Computed values

rhombohedral FeBiO3 in R3c, pressurized to 20 GPa
functional: PBEsol+U
me*: 0.83 mₑ

ordered Ga0.5Al0.5As in P3m1
functional: HSE06@PBE
calculated lowest direct bandgap: 1.461 eV

Ti3Hf2CN4 in C2/m
functional: PET-OMat-S (machine-learned potential)
bulk modulus: 250 GPa

ordered W0.5Mo0.5Te2, nanosheet, strained +1.2% along both in-plane axes
functional: DFT-PBE
ionisation energy: 4.86 eV

BiMn2SrO6 in I4mm, -3.6% [100] uniaxial strain
functional: DFT-PBEsol
volume per atom: 11.2 A^3/atom

In in R-3m
functional: DFT-PBE
remark: doubtful
density of states within about 0.4 eV of the Fermi energy: 0.464 states/eV per atom

Ge4SSe3 in Pm, -1% biaxial strain in the (001) plane
functional: rev-vdW-DF2
me*: 0.23 mₑ

BaSrZrSnO6 in F-43m, +3% uniaxial strain along [001]
functional: HSE06@PBE
calculated lowest direct bandgap: 5.936 eV

In2Ga2AsSb3 in Imm2, at 0.5 GPa
functional: PBEsol+D3(BJ)
density of states within about 0.2 eV of the Fermi energy: 0.484 states/eV per atom

InBiSe2Te, nanosheet, strained +0.5% along both in-plane axes
functional: GLLB-SC
calculated lowest direct bandgap: 2.065 eV

Ni5Pd3 in I4/mmm
functional: DFT-PBE
net spin moment: 0.59 μB/atom

Ti7CN6 in R-3m, -1.2% [1-100] uniaxial strain
functional: DFT-PBEsol
volume per atom: 9.3 A^3/atom